[RPBE//rev-vdW-DF2] HCOOH on ethylbenzene-modified Mo(110) (1.7 ethylbenzene molecules nm⁻²), 1.75 nm² cell, PhEt: ethylbenzene (remark: the same calculation in rev-vdW-DF2 missed its lab check on clean surfaces; the search may have missed a lower arrangement of the layer): adsorption energy (negative if bound) = -0.43 eV
[r2SCAN+rVV10] Hf(NEtMe)4 adsorbed on hydroxylated hexagonal La2O3(0001), with 10.0 OH per nm², molecular adsorption, coverage 0.83 nm⁻² (remark: not checked against measurements; one of several forms of this termination; the surface is metastable, as it has a lower form; a bond of the surface opens): adsorption energy (negative if bound) = -1.86 eV
[r2SCAN+rVV10] O2 adsorbed on amorphous SiO2 (OSiMe3: 2.1 nm⁻², OH: 2.1 nm⁻²), molecular adsorption, coverage 0.69 nm⁻² (remark: not checked against measurements; one small patch, and a learned potential made the glass; the surface is metastable, as it has a lower form; at best metastable, as a reacted form is lower in r2SCAN+rVV10): adsorption energy (negative if bound) = -0.19 eV
[r2SCAN+rVV10//rev-vdW-DF2] HI adsorbed on a silicon-terminated TaSi2(10-12) slab precovered with 6.5 iodine atoms per nm², lateral cell area: 1.53 nm² (remark: the same calculation in rev-vdW-DF2 missed its lab check on clean surfaces; the surface itself rearranges; an adsorbed state may be short-lived; the search may have missed a lower arrangement of the layer): adsorption energy (negative if bound) = -0.34 eV, change in adsorption energy from the clean surface (positive if weaker) = -0.01 eV
[rev-vdW-DF2] atomic I adsorbed on Ni-terminated δ-Ni2Si(100) (axes b < a < c) (remark: this method missed its lab check): adsorption energy (negative if bound) = -3.11 eV, formation energy (against HI(g) and H2(g)) = -1.99 eV
[rev-vdW-DF2//r2SCAN+rVV10] SiCl4 adsorbed on hydroxylated monoclinic ZrO2(-111), with 4.5 bridging OH per nm², coverage 0.75 per nm², intact (remark: not checked against measurements; partly dissociated, with a bond stretched by over 18%; a bond of the surface opens): adsorption energy (negative if bound) = -1.88 eV
[optB88-vdW//rev-vdW-DF2] adsorbed CHCCHCCHCHO on Ru(0001) (remark: the same calculation in rev-vdW-DF2 missed its lab check): adsorption energy (negative if bound) = -5.99 eV, formation energy (against CH4(g), H2O(g) and H2(g)) = 5.45 eV
[rev-vdW-DF2//r2SCAN+rVV10] trimethyl(pyrrolidino)silane adsorbed on Si(100)-(2×1), with one H on each dimer atom, molecular adsorption, coverage 0.85 nm⁻² (remark: not checked against measurements): adsorption energy (negative if bound) = -0.52 eV
[HSE06-D3//r2SCAN+rVV10] RuCp2 adsorbed on bare Ge(100), with buckled dimers (p(2×2)), coverage 0.78 per nm², intact (remark: the same calculation in r2SCAN+rVV10 missed its lab check; partly dissociated, with a bond stretched by over 18%): adsorption energy (negative if bound) = -1.30 eV
[r2SCAN+rVV10] H2S on fluorinated β-phase Ga2O3(010) with terminal and bridging F densities of 2.9 and 8.7 nm⁻², molecular adsorption, coverage 0.73 nm⁻² (remark: not checked against measurements; the surface is metastable, as it has a lower form): adsorption energy (negative if bound) = -1.27 eV
[ωB97M-V//r2SCAN+rVV10] HNMe2 adsorbed on amorphous Al2O3 with 7.2 OH per nm², molecular adsorption, coverage 0.90 nm⁻² (remark: not checked against measurements; one small patch, and a learned potential made the glass; the surface is metastable, as it has a lower form): adsorption energy (negative if bound) = -1.55 eV
[rev-vdW-DF2] CF2 adsorbed on the clean NiAl(110) surface, molecular adsorption, coverage 1.08 nm⁻² (remark: the same calculation in r2SCAN+rVV10 missed its lab check; at best metastable, as a reacted form is lower in r2SCAN+rVV10): adsorption energy (negative if bound) = -1.68 eV
[r2SCAN+rVV10//rev-vdW-DF2] monatomic chlorine adsorbed on the Si-terminated (112) facet of tetragonal-phase MoSi2 after adsorption of 9.7 fluorine atoms per square nanometer, lateral cell area: 1.24 nm² (remark: the same calculation in rev-vdW-DF2 missed its lab check on clean surfaces; the surface itself rearranges; the layer rearranges into a higher form than its reference, and a lower one may exist; may include a further rebuilding of the surface): adsorption energy (negative if bound) = -2.94 eV, change in adsorption energy from the clean surface (positive if weaker) = 0.94 eV
[rev-vdW-DF2//r2SCAN+rVV10] atomic O adsorbed on fluorinated wurtzite ZnO(0001), with 5.6 bridging F per nm², areal density of adsorbates: 0.92 nm⁻² (remark: not checked against measurements; the slab has an unscreened polarization field; a bond of the surface opens): adsorption energy (negative if bound) = -2.27 eV, adsorption energy (against half a free O2 molecule) = 0.82 eV
[ωB97M-V//r2SCAN+rVV10] H2O adsorbed on AlN(0001), with three F for every four top Al atoms, coverage 1.00 per nm², intact (remark: not checked against measurements; the slab has an unscreened polarization field; a bond of the surface opens): adsorption energy (negative if bound) = -2.19 eV
[r2SCAN+rVV10] pyridine adsorbed on amorphous HfO2 with 6.7 F per nm², coverage 0.84 per nm², intact (remark: not checked against measurements; one small patch, and a learned potential made the glass; the surface is metastable, as it has a lower form): adsorption energy (negative if bound) = -1.68 eV
[r2SCAN+rVV10] MeSO3H adsorbed on Co(0001), with a full layer of H in fcc hollows, molecular adsorption, coverage 1.19 nm⁻² (remark: not checked against measurements): adsorption energy (negative if bound) = -0.42 eV
[RPBE//rev-vdW-DF2] Al/Ir-terminated IrAl(110) with adsorbed HF (remark: the same calculation in rev-vdW-DF2 missed its lab check): adsorption energy (negative if bound) = 0.00 eV
[vdW-DF2] N2H4 adsorbed on bare TiN(100), coverage 0.86 per nm², intact (remark: the same calculation in r2SCAN+rVV10 missed its lab check): adsorption energy (negative if bound) = -0.95 eV
[ωB97M-V//r2SCAN+rVV10] NH3 adsorbed on fluorinated bixbyite Y2O3(111), with 3.1 bridging F per nm², coverage 0.52 per nm², intact (remark: not checked against measurements): adsorption energy (negative if bound) = -1.03 eV
[RPBE//rev-vdW-DF2] Al(N(CH3)2)2Br adsorbate on the aluminum-terminated (110) face of gamma-TiAl (remark: the same calculation in rev-vdW-DF2 missed its lab check): adsorption energy (negative if bound) = -1.40 eV, formation energy (against Al(s), HBr(g), CH4(g), NH3(g) and H2(g)) = 1.80 eV
[RPA@PBEsol//r2SCAN+rVV10] NH3 adsorbed at the a-Si3N4 surface with 4.3 nm⁻² F and 4.3 nm⁻² NH, molecular adsorption, coverage 0.86 nm⁻² (remark: not checked against measurements; one small patch, and a learned potential made the glass; the surface is metastable, as it has a lower form): adsorption energy (negative if bound) = -0.67 eV
[r2SCAN+rVV10] atomic Cl adsorbed on bare tetragonal SrTiO3(001), TiO2-ended, areal density of adsorbates: 0.83 nm⁻² (remark: not checked against measurements; a self-trapped state could be lower; the gap nearly closes, so it's sensitive to the cell and method; the real surface's reconstruction is left out): adsorption energy (negative if bound) = -1.87 eV, adsorption energy (against half a free Cl2 molecule) = -0.56 eV
[rev-vdW-DF2] CF4 adsorbed on bare W(110), coverage 0.88 per nm², intact (remark: the same calculation in r2SCAN+rVV10 missed its lab check): adsorption energy (negative if bound) = -0.14 eV
[RPBE-D3//r2SCAN+rVV10] SiH4 adsorbed on Si0.5Ge0.5(100), with OH on each dimer's Si and H on its Ge, on alternate sides of the row, coverage 0.82 per nm², intact (remark: not checked against measurements; one random arrangement of the alloy): adsorption energy (negative if bound) = -0.24 eV
[RPBE-D3//r2SCAN+rVV10] single O atom adsorbed on an a-InGaZnO4 slab bearing 6.9 OH per square nanometre, areal density of adsorbates: 0.86 nm⁻² (remark: not checked against measurements; one small patch, and a learned potential made the glass; the surface is metastable, as it has a lower form; a bond of the surface opens): adsorption energy (negative if bound) = -2.32 eV, adsorption energy (against half a free O2 molecule) = 0.57 eV
[RPBE//rev-vdW-DF2] CH3 on F-precovered Ir(111) (13.6 F/nm²), lateral cell area: 1.03 nm² (remark: the same calculation in rev-vdW-DF2 missed its lab check on clean surfaces): adsorption energy (negative if bound) = -1.57 eV, change in adsorption energy from the clean surface (positive if weaker) = 0.12 eV
[rev-vdW-DF2] cyclo[CH2CH2CH2CH2CHCH] on Ru/Si-terminated CsCl-type RuSi(110) (remark: this method missed its lab check): adsorption energy (negative if bound) = -0.93 eV, formation energy (against CH4(g) and H2(g)) = 4.30 eV
[r2SCAN+rVV10] H2O(ads) on diamond(111) with one C–H bond per topmost C atom, molecular adsorption, coverage 1.14 nm⁻² (remark: not checked against measurements): adsorption energy (negative if bound) = -0.13 eV
[RPA+rSE@PBEsol//r2SCAN+rVV10] InMe3 adsorbed on a free monolayer of MoS2, molecular adsorption, coverage 0.72 nm⁻² (remark: not checked against measurements): adsorption energy (negative if bound) = -0.57 eV
[r2SCAN+rVV10] AlMe2Cl adsorbed on hydroxylated anatase TiO2(001), with 4.7 terminal OH per nm², molecular adsorption, coverage 0.78 nm⁻² (remark: not checked against measurements; the real surface's reconstruction is left out; counts from the monomer, though the vapour can be largely dimers; at best metastable, as a reacted form is lower in r2SCAN+rVV10): adsorption energy (negative if bound) = -1.67 eV
[r2SCAN+rVV10//rev-vdW-DF2] CH2NH adsorbed on Al-terminated RuAl(100) (remark: the same calculation in rev-vdW-DF2 missed its lab check): adsorption energy (negative if bound) = -1.69 eV, formation energy (against CH4(g), NH3(g) and H2(g)) = 0.99 eV